Calculated properties

crystal  space group  method  bulk elastic modulus [GPa]
GdInF₆  P2₁/m, #11  DFT-r2SCAN  84